{"compound": "CH2C(CH)CH2* dissociation to CH2C(C)CH2* + H* at the (111) surface of molybdenum", "method": "RPBE//rev-vdW-DF2", "remark": "not checked against measurements", "surface reaction energy ΔE, each adsorbate in its own cell [eV]": -0.40}
{"compound": "reaction Ru(C2H5)Cp(CO)2* + H* → Ru(C2H5)(CO)2* + CpH* on Ru(0001)", "method": "rev-vdW-DF2", "remark": "this method puts whole depositions too far uphill", "surface reaction energy ΔE, each adsorbate in its own cell [eV]": -0.58}